{"formula": "CsNa2TaS4(100)", "sg": "I-42m", "case": "film thickness 7.2 Å", "xc": "HSE06", "EA [eV]": 2.7}